Computed values

* titanium-containing Σ = 3 (111)[1-10] symmetrical tilt (coherent twin) boundary in face-centred cubic Ir, on Ir sites, solute coverage 1.3 atoms/nm²: PBEsol+SOC + Landauer transport (remark: the same calculation in r2SCAN missed its lab check on pure metals' clean boundaries; may not be converged) solute-induced increase in specific grain boundary resistance 0.088 fΩ m², specific resistance 0.225 fΩ m², mean electron reflection probability 29.0 %, Landauer conductance per unit cross-sectional area 1.287 ×10¹⁵ S/m²
* Ti-doped (11-23)[1-100] symmetric tilt grain boundary in hcp Ru, on Ru sites, solute coverage 3.63 atoms/nm²: PBEsol + Landauer transport (remark: the same calculation in r2SCAN missed its lab check on pure metals' clean boundaries; may not be converged) solute-induced increase in specific grain boundary resistance 0.003 fΩ m², specific resistance 0.650 fΩ m², mean electron reflection probability 52.9 %, Landauer conductance per unit cross-sectional area 0.8142 ×10¹⁵ S/m²